Computed values

[rev-vdW-DF2] Rh(CH₂CHCH₂)(CO)₂ + O → Rh(CH₂CHCH₂)(CO) + CO₂ reaction with all species adsorbed on Rh(211) (remark: the saddle is only one stage's, and another may be higher; DFT didn't follow the whole path): length of the breaking Rh-C bond in the transition state = 2.02 angstrom, r(C···O) of the newly forming bond in the transition structure = 1.79 angstrom, magnitude of the TS imaginary frequency with the slab atoms held fixed = 372 cm-1, q_ads(TS), net Bader charge = -0.86 e, ZPE correction to the forward barrier = -0.02 eV